crystal	space group	case	functional	band gap to the lowest conduction band at (0.5, 0, 0.5) on the Brillouin zone boundary [eV]	energy gap Eg from the VBM to the CB valley at k ≈ (0.13, 0.13, 0) [eV]
Bi₀.₇₃₃As₁.₂₆₇Te₃	R3̄m	random solid solution	HSE06 hybrid DFT	1.03	1.04